Simulation summary

Experiment gives InSb (F-43m) a density of 5.775 g/cm³ (298 K). Within r²SCAN, wurtzite InSb (P63mc) is found to have a ρ of 5.58 g/cc, a formation energy with respect to competing phases of 10 meV/atom and a Fermi-level density of states of 0.00 per eV per atom. Within r²SCAN, BaV3S6 (P-1) is found to have a ρ of 3.46 g/cc, a formation energy with respect to competing phases of 25 meV/atom and a cohesive energy of 4.81 eV/atom. When CaCl2 (Pnnm) is measured, the cohesive energy is 291.5 kcal/mol. When CaCl2 (hydrophilite, Pnnm) is measured, the density is 2.152 g/cm³ (288 K). Within r2SCAN+rVV10, CaCl2 (P-3m1) is found to have a ρ of 2.23 g/cc and a cohesive energy of 4.39 eV/atom. Li2CuS2 (P-4m2) was studied in r²SCAN, where its ρ equals 2.95 g/cc, its formation energy with respect to competing phases equals 89 meV/atom, its cohesive energy equals 3.52 eV/atom and its Fermi-level density of states equals 0.42 per eV per atom. Cs2MgMn2Te4 (P42/nnm) was studied in r²SCAN, where its ρ equals 4.60 g/cc, its formation energy with respect to competing phases equals 34 meV/atom and its cohesive energy equals 3.09 eV/atom. Within r²SCAN, Pt2B (Fm-3m) is found to have a ρ of 17.17 g/cc, a formation energy with respect to competing phases of 55 meV/atom, a cohesive energy of 6.08 eV/atom and a Fermi-level density of states of 0.24 per eV per atom. Within r²SCAN, CoH (P63/mmc) is found to have a ρ of 7.96 g/cc, a cohesive energy of 3.42 eV/atom and a Fermi-level density of states of 0.59 per eV per atom. Li2MgAl (F-43m) was studied in HSE06, where its ρ equals 1.49 g/cc and its formation energy with respect to competing phases equals 27 meV/atom. Ba2MnIrO6 (Fm-3m) was studied in r2SCAN+U, where its ρ equals 7.55 g/cc and its formation energy with respect to competing phases equals 19 meV/atom. MnVO4 (P21/c) was studied in r2SCAN+U, where its ρ equals 4.91 g/cc, its formation energy with respect to competing phases equals 36 meV/atom and its Fermi-level density of states equals 0.01 per eV per atom. When Rh2Si (α-Co2Si type, Pnma) is measured, the density is 9.9 g/cm³. Within PBE, Rh2Si (Fm-3m) is found to have a ρ of 8.78 g/cc, a formation energy with respect to competing phases of 37 meV/atom, a cohesive energy of 6.02 eV/atom and a Fermi-level density of states of 0.70 per eV per atom. SmRh (Pm-3m) was studied in PBE, where its ρ equals 9.80 g/cc, its formation energy with respect to competing phases equals 11 meV/atom and its Fermi-level density of states equals 0.63 per eV per atom. Within r²SCAN, TaO2Cl (P21/c) is found to have a ρ of 5.98 g/cc, a formation energy with respect to competing phases of 59 meV/atom and a cohesive energy of 6.33 eV/atom. NaBa2CuO4 (I4/mmm) was studied in PBE, where its ρ equals 5.38 g/cc, its formation energy with respect to competing phases equals -38 meV/atom and its cohesive energy equals 4.41 eV/atom. Li3AlCrN4 (I-4) was studied in r²SCAN, where its ρ equals 2.78 g/cc, its formation energy with respect to competing phases equals 141 meV/atom and its cohesive energy equals 4.24 eV/atom. Within r²SCAN, K2ZnPtF6 (Fm-3m) is found to have a ρ of 5.05 g/cc, a formation energy with respect to competing phases of 204 meV/atom and a cohesive energy of 3.70 eV/atom. RbMgI2Br (P4/mbm) was studied in r²SCAN, where its ρ equals 4.04 g/cc, its formation energy with respect to competing phases equals 61 meV/atom and its cohesive energy equals 2.78 eV/atom. Within r2SCAN+U, FeV2O6 (C2/c) is found to have a ρ of 3.43 g/cc. Fe3Te (Pmmn) was studied in r²SCAN, where its ρ equals 6.96 g/cc, its formation energy with respect to competing phases equals 69 meV/atom, its cohesive energy equals 4.06 eV/atom and its Fermi-level density of states equals 0.49 per eV per atom. Na3AsF6 (C2/m) was studied in r²SCAN, where its ρ equals 3.00 g/cc, its formation energy with respect to competing phases equals 31 meV/atom and its cohesive energy equals 3.80 eV/atom. Gd2Al3Ge4 (Cmce) was studied in r²SCAN, where its ρ equals 6.52 g/cc, its formation energy with respect to competing phases equals 45 meV/atom, its cohesive energy equals 4.28 eV/atom and its Fermi-level density of states equals 0.26 per eV per atom. VMnB4 (P6/mmm) was studied in r²SCAN, where its ρ equals 5.31 g/cc, its formation energy with respect to competing phases equals 24 meV/atom, its cohesive energy equals 5.99 eV/atom and its Fermi-level density of states equals 0.30 per eV per atom. NaLu2F7 (C2) was studied in r²SCAN, where its ρ equals 6.86 g/cc, its formation energy with respect to competing phases equals 37 meV/atom and its cohesive energy equals 5.68 eV/atom. Within r²SCAN, Li2Ni5CdSn2 (R3m) is found to have a ρ of 8.06 g/cc, a formation energy with respect to competing phases of 74 meV/atom, a cohesive energy of 3.53 eV/atom and a Fermi-level density of states of 0.58 per eV per atom.